r²SCAN run on BaLa2O4 (No. 63) finished: calculated bandgap energy = 3.06 eV
HSEsol run on AgCuAl (No. 69) finished: calculated bandgap energy = 0.00 eV